Compound & Symmetry & Case & Theory & Remark & Formation energy per atom [eV/atom] & lab value \\
\hline
tetragonal YHfZn$_{4}$ & P4/mmm & - & r2SCAN+SOC & - & -0.2 & - \\
tetragonal Au$_{2}$GaBS$_{4}$ & I$\bar{4}$ & - & RPA@r2SCAN & - & -0.4 & - \\
rhombohedral Sr$_{2}$BN$_{2}$H & R$\bar{3}$m & - & HSE06 hybrid DFT & - & -1.0 & - \\
cubic Nb$_{3}$Rh & Pm$\bar{3}$n & - & HSE06 hybrid DFT & doubtful: it includes the strain energy of another functional's geometry & -0.4 & - \\
Fe5Al4Si & P4/mmm & - & vdW-DF-cx & doubtful: it includes the strain energy of another functional's geometry & -0.4 & - \\
hexagonal SbSeI & P6$_{3}$mc & - & PET-OMat-S+D3(BJ) (machine-learned potential) & - & -0.5 & SbSeI (Pnma): formation enthalpy -22.3 kcal/mol (vapour pressure measurement) \\
rhombohedral Mg$_{3}$Rh$_{3}$Ge & R$\bar{3}$m & - & HSE06 hybrid DFT & - & -0.7 & - \\
hexagonal V$_{4}$AuC$_{2}$P & P$\bar{6}$m2 & - & PET-OMat-S (machine-learned potential) & - & -0.6 & - \\
Ge3Te4 & R-3m & - & r2SCAN meta-GGA & doubtful: it includes the strain energy of another functional's geometry & 0.0 & - \\
tetragonal HfCu$_{2}$Zn & P4/mmm & - & DFT-LDA & - & 0.0 & - \\
Li6SbAs & P-6m2 & 1 + 1 superlattice & DFT-LDA & doubtful: it includes the strain energy of another functional's geometry & -0.7 & - \\
LuInC3N6 & R3 & - & HSE06 hybrid DFT & - & -0.3 & - \\
trigonal InAl$_{3}$AsSb$_{3}$ & P3m1 & - & PET-MAD-S 1.6 (machine-learned potential) & - & -0.3 & - \\
orthorhombic BaSrZn$_{4}$ & Imm2 & - & r2SCAN+D3(BJ)+SOC & - & -0.2 & - \\
antiperovskite Lu$_{3}$AlC & - & - & HSE06 hybrid DFT & - & -0.6 & - \\
orthorhombic Bi$_{2}$TeO$_{6}$ & Ccce & - & r2SCAN+D3(BJ)-ATM & - & -1.2 & - \\
rhombohedral SiP & R3m & - & r2SCAN+rVV10 & - & -0.2 & SiP (Cmc21): formation enthalpy -62 kJ/mol, or -0.321 eV/atom (298 K, relative to white phosphorus) \\
tetragonal YScAl$_{2}$N$_{4}$ & P4/mmm & - & RPA@r2SCAN & - & -1.4 & - \\
rhombohedral Cr$_{2}$CP$_{2}$ & R$\bar{3}$m & - & r2SCAN+D3(BJ) & - & 0.0 & - \\
monoclinic Ga$_{3}$SeS & P2/m & - & SevenNet-0 (machine-learned potential) & doubtful: it relaxed to a cell whose proportions differ from the given one's by over 8% & -0.4 & - \\
rhombohedral RaBaSe$_{2}$ & R$\bar{3}$m & - & r2SCAN meta-GGA & - & -2.3 & - \\
Zr2FeZn3 & R-3m & - & WC & doubtful: it includes the strain energy of another functional's geometry & -0.3 & - \\
tetragonal Ag$_{2}$AlBSe$_{4}$ & I$\bar{4}$ & - & DFT (PBEsol) & - & -0.3 & - \\
NbMoSeTe3 & P3m1 & - & optB88-vdW & doubtful: it includes the strain energy of another functional's geometry & -0.4 & - \\
monoclinic Tl$_{2}$Sn$_{2}$S$_{3}$ & C2/m & - & r2SCAN meta-GGA & - & -0.5 & - \\
monoclinic Ag$_{2}$CdGeTeSe$_{3}$ & Cm & - & MS0 & - & -0.3 & - \\
Nb5Ge & Cmmm & - & HSE06 hybrid DFT & doubtful: it includes the strain energy of another functional's geometry & -0.2 & - \\
rhombohedral BiInSb$_{2}$S$_{6}$ & R3m & - & r2SCAN+D3(BJ) & - & -0.5 & - \\
Cu₂InMnSe₄ (copper indium manganese selenide) & #121 & - & DFT-LDA & doubtful: it includes the strain energy of another functional's geometry & -0.2 & - \\
In3AlGa2P6 & C2/m & - & DFT (PBEsol) & - & -0.1 & - \\
rhombohedral Mg$_{2}$LaTaSe$_{6}$ & R$\bar{3}$ & - & PET-OMat-S (machine-learned potential) & - & -1.1 & - \\
orthorhombic TiNi$_{4}$Ga & Cmmm & - & BEEF-vdW & - & -0.3 & - \\